Computed values

t-phase Hf₀.₅Zr₀.₅O₂ (P42/nmc) with 6.25% Sc (cation-site basis) and 1.56% compensating O vacancies (O-site basis) (in-plane cell vectors of the polar phase's (111) plane scaled by +1% biaxial strain, own orientation of lowest energy, one special quasi-random Hf₁₅Zr₁₅Sc₂O₆₃ cell) was studied in r2SCAN+rVV10 (remark: the tetragonal cell is distorted, and is tetragonal only on average), where its O effective coordination number equals 3.3 and its mean O bond length equals 2.139 Å.
Within r2SCAN+rVV10, ZrO₂ in the polar orthorhombic Pca2_1 structure with Al replacing 3.12% and Y replacing 3.12% of the cations, charge-balanced by vacancies on 1.56% of the O sites (zero stress, one Zr₃₀AlYO₆₃ special quasirandom structure (SQS)) is found to have an O effective coordination number of 3.3 and a mean O bond length of 2.132 Å.
(Y,Sc):HfO₂, tetragonal P42/nmc, 3.12% Y plus 3.12% Sc cation-site substitution with compensating vacancies on 1.56% of O sites (zero stress, one Hf₃₀YScO₆₃ special quasirandom structure (SQS)) was studied in r2SCAN+rVV10 (remark: the tetragonal cell is distorted, and is tetragonal only on average), where its O effective coordination number equals 3.4 and its mean O bond length equals 2.138 Å.
zinc blende Al0.67Sc0.33N with O on 12.5% of the anion sites and compensating vacancies on 4.17% of the cation sites (stress-free, one quasi-random Al30Sc16N42O6 cell) was studied in r2SCAN+rVV10, where its O effective coordination number equals 2.6 and its mean O bond length equals 1.871 Å.
Within r2SCAN+rVV10, polar orthorhombic Hf₀.₅Zr₀.₅O₂ (space group 29) with cation-site Mg at 3.12% and compensating O vacancies on 1.56% of the O sublattice (in-plane cell vectors of the polar phase's (111) plane scaled by -3% biaxial strain, own orientation of lowest energy, one special quasi-random Zr₁₆Hf₁₅MgO₆₃ cell) is found to have an O effective coordination number of 3.4 and a mean O bond length of 2.113 Å.
Within r2SCAN+rVV10, polar Pca2₁ ZrO₂ with cation-site fractions of 3.12% La and 3.12% Nb (zero stress, one Zr₃₀LaNbO₆₄ special quasirandom structure (SQS)) is found to have an O effective coordination number of 3.3 and a mean O bond length of 2.144 Å.
Within r2SCAN+rVV10, monoclinic P21/c Hf₀.₅Zr₀.₅O₂ doped with 6.25% Ce on the cation sites (in-plane cell vectors of the polar phase's (001) plane scaled by +1% biaxial strain, own orientation of lowest energy, one special quasi-random Hf₁₅Zr₁₅Ce₂O₆₄ cell) is found to have an O effective coordination number of 3.4 and a mean O bond length of 2.150 Å.
monoclinic (P21/c) HfO2 with Sc on 3.12% of the cation sites and Nb on 3.12% of the cation sites (stress-free, one quasi-random Hf30ScNbO64 cell) was studied in r2SCAN+rVV10, where its O effective coordination number equals 3.4 and its mean O bond length equals 2.123 Å.
Pca2₁ Hf₀.₅Zr₀.₅O₂ with 6.25% Ti on the cation sites ((001) thin film under -3% biaxial strain, one quasirandom Hf₁₅Zr₁₅Ti₂O₆₄ supercell) was studied in r2SCAN+rVV10, where its O effective coordination number equals 3.4 and its mean O bond length equals 2.102 Å.
Pca2₁ Hf₀.₅Zr₀.₅O₂ with 12.5% Sn on the cation sites (zero stress, one Hf₁₄Zr₁₄Sn₄O₆₄ special quasirandom structure (SQS)) was studied in r2SCAN+rVV10, where its O effective coordination number equals 3.4 and its mean O bond length equals 2.133 Å.
Within r2SCAN+rVV10, ZrO₂ in the tetragonal P42/nmc phase with 12.5% aluminum and 6.25% tungsten substitution on the cation sublattice (zero stress, one Zr₂₆Al₄W₂O₆₄ special quasirandom structure (SQS)) (remark: the tetragonal cell is distorted, and is tetragonal only on average) is found to have an O effective coordination number of 2.9 and a mean O bond length of 2.064 Å.
(Y,Ga):ZrO₂, tetragonal P42/nmc, 3.12% Y plus 3.12% Ga cation-site substitution with compensating vacancies on 1.56% of O sites (zero stress, one Zr₃₀YGaO₆₃ special quasirandom structure (SQS)) was studied in r2SCAN+rVV10, where its O effective coordination number equals 3.3 and its mean O bond length equals 2.146 Å.
Within r2SCAN+rVV10, tetragonal (P42/nmc) Hf0.5Zr0.5O2 with La on 6.25% of the cation sites and compensating vacancies on 1.56% of the O sites (clamped to the polar phase's (111) plane at -2% biaxial strain, in its own lowest orientation, one quasi-random Hf15Zr15La2O63 cell) (remark: the tetragonal cell is distorted, and is tetragonal only on average) is found to have an O effective coordination number of 3.3 and a mean O bond length of 2.140 Å.
Within r2SCAN+rVV10, Pca2₁ Hf₀.₅Zr₀.₅O₂ with 9.38% Ge on the cation sites (zero stress, one Zr₁₅Hf₁₄Ge₃O₆₄ special quasirandom structure (SQS)) is found to have an O effective coordination number of 3.1 and a mean O bond length of 2.096 Å.
Within r2SCAN+rVV10, t-phase Hf₀.₅Zr₀.₅O₂ (P42/nmc) with 3.12% Ca (cation-site basis) and 1.56% compensating O vacancies (O-site basis) (in-plane cell vectors of the polar phase's (001) plane scaled by -3% biaxial strain, own orientation of lowest energy, one special quasi-random Zr₁₆Hf₁₅CaO₆₃ cell) is found to have an O effective coordination number of 3.3 and a mean O bond length of 2.132 Å.
vacancy-compensated Cd-doped Hf₀.₅Zr₀.₅O₂ in the antipolar Pbca structure, 6.25% Cd on cation sites, 3.12% V_O on O sites (zero stress, one Hf₁₅Zr₁₅Cd₂O₆₂ special quasirandom structure (SQS)) was studied in r2SCAN+rVV10, where its O effective coordination number equals 3.4 and its mean O bond length equals 2.137 Å.
Within r2SCAN+rVV10, Pca2₁ Hf₀.₅Zr₀.₅O₂ with 3.12% Si on the cation sites (zero stress, one Zr₁₆Hf₁₅SiO₆₄ special quasirandom structure (SQS)) is found to have an O effective coordination number of 3.3 and a mean O bond length of 2.111 Å.
Y-doped monoclinic Hf₀.₅Zr₀.₅O₂ (P21/c) with Y on 12.5% of cation sites and charge-compensating vacancies on 3.12% of O sites (in-plane cell vectors of the polar phase's (001) plane scaled by -2% biaxial strain, own orientation of lowest energy, one special quasi-random Hf₁₄Zr₁₄Y₄O₆₂ cell) was studied in r2SCAN+rVV10, where its O effective coordination number equals 3.3 and its mean O bond length equals 2.120 Å.
(Sc,Ta)-codoped ZrO₂ in the non-polar Pbcn phase, with Sc on 6.25% and Ta on 6.25% of cation sites (zero stress, one Zr₂₈Sc₂Ta₂O₆₄ special quasirandom structure (SQS)) was studied in r2SCAN+rVV10, where its O effective coordination number equals 2.8 and its mean O bond length equals 2.085 Å.
Within r2SCAN+rVV10, monoclinic (P21/c) Hf0.5Zr0.5O2 with Co on 9.38% of the cation sites and compensating vacancies on 4.69% of the O sites (stress-free, one quasi-random Zr15Hf14Co3O61 cell) is found to have an O effective coordination number of 3.4 and a mean O bond length of 2.124 Å.
Within r2SCAN+rVV10, ZrO₂ in the polar orthorhombic Pca2_1 structure with Al replacing 6.25% and Ga replacing 6.25% of the cations, charge-balanced by vacancies on 3.12% of the O sites (zero stress, one Zr₂₈Al₂Ga₂O₆₂ special quasirandom structure (SQS)) (remark: the polar phase is strongly distorted) is found to have an O effective coordination number of 3.1 and a mean O bond length of 2.096 Å.
Within r2SCAN+rVV10, P21/c monoclinic Hf₀.₅Zr₀.₅O₂ with cation-site Al (12.5%) and anion-site F (6.25%) (zero stress, one Hf₁₄Zr₁₄Al₄O₆₀F₄ special quasirandom structure (SQS)) is found to have an O effective coordination number of 3.2, a mean O bond length of 2.085 Å, a F effective coordination number of 2.0 and a mean F bond length of 2.066 Å.
Within r2SCAN+rVV10, polar orthorhombic Hf₀.₅Zr₀.₅O₂ (space group 29) with cation-site Ba at 3.12% and compensating O vacancies on 1.56% of the O sublattice ((111) thin film under 0% biaxial strain, one quasirandom Zr₁₆Hf₁₅BaO₆₃ supercell) is found to have an O effective coordination number of 3.3 and a mean O bond length of 2.136 Å.
Within r2SCAN+rVV10, polar orthorhombic Hf₀.₅Zr₀.₅O₂ (space group 29) with cation-site Y at 18.8% and compensating O vacancies on 4.69% of the O sublattice (zero stress, one Hf₁₃Zr₁₃Y₆O₆₁ special quasirandom structure (SQS)) (remark: the polar phase is strongly distorted; a more distorted form of the stress-free polar phase is lower) is found to have an O effective coordination number of 3.4 and a mean O bond length of 2.151 Å.
Within r2SCAN+rVV10, (La,Ta)-codoped HfO₂ in the non-polar Pbcn phase, with La on 6.25% and Ta on 6.25% of cation sites (zero stress, one Hf₂₈La₂Ta₂O₆₄ special quasirandom structure (SQS)) is found to have an O effective coordination number of 2.8 and a mean O bond length of 2.081 Å.
Ga-doped monoclinic Hf₀.₅Zr₀.₅O₂ (P21/c) with Ga on 12.5% of cation sites and charge-compensating vacancies on 3.12% of O sites (in-plane cell vectors of the polar phase's (111) plane scaled by +2% biaxial strain, own orientation of lowest energy, one special quasi-random Hf₁₄Zr₁₄Ga₄O₆₂ cell) was studied in r2SCAN+rVV10, where its O effective coordination number equals 3.3 and its mean O bond length equals 2.103 Å.
Within r2SCAN+rVV10, La/Nb co-substituted ZrO₂ (monoclinic, P21/c) with cation fractions of 12.5% and 12.5%, respectively (zero stress, one Zr₂₄La₄Nb₄O₆₄ special quasirandom structure (SQS)) is found to have an O effective coordination number of 3.2 and a mean O bond length of 2.143 Å.
Within r2SCAN+rVV10, tetragonal (P42/nmc) Hf0.5Zr0.5O2 with Ga on 6.25% of the cation sites and compensating vacancies on 1.56% of the O sites (clamped to the polar phase's (111) plane at -1% biaxial strain, in its own lowest orientation, one quasi-random Hf15Zr15Ga2O63 cell) (remark: the tetragonal cell is distorted, and is tetragonal only on average) is found to have an O effective coordination number of 3.2 and a mean O bond length of 2.117 Å.
monoclinic (P21/c) Hf0.5Zr0.5O2 with Sr on 3.12% of the cation sites and compensating vacancies on 1.56% of the O sites (clamped to the polar phase's (111) plane at 0% biaxial strain, in its own lowest orientation, one quasi-random Zr16Hf15SrO63 cell) was studied in r2SCAN+rVV10 (remark: the monoclinic phase is strongly distorted), where its O effective coordination number equals 3.1 and its mean O bond length equals 2.124 Å.
Sn-doped m-Hf₀.₅Zr₀.₅O₂ (space group P21/c), 6.25 cat.% Sn, with uncompensated O vacancies at 1.56% of O sites (zero stress, one Hf₁₅Zr₁₅Sn₂O₆₃ special quasirandom structure (SQS)) was studied in r2SCAN+rVV10, where its O effective coordination number equals 3.4 and its mean O bond length equals 2.133 Å.
P21/c ZrO₂ co-doped with 3.12% La and 3.12% Gd on the cation sublattice, charge-compensated by vacancies on 1.56% of O sites (zero stress, one Zr₃₀LaGdO₆₃ special quasirandom structure (SQS)) was studied in r2SCAN+rVV10, where its O effective coordination number equals 3.4 and its mean O bond length equals 2.147 Å.
Within r2SCAN+rVV10, tetragonal (P42/nmc) Hf0.5Zr0.5O2 with Ge on 6.25% of the cation sites (clamped to the polar phase's (001) plane at -3% biaxial strain, in its own lowest orientation, one quasi-random Hf15Zr15Ge2O64 cell) (remark: the tetragonal cell is distorted, and is tetragonal only on average) is found to have an O effective coordination number of 3.0 and a mean O bond length of 2.082 Å.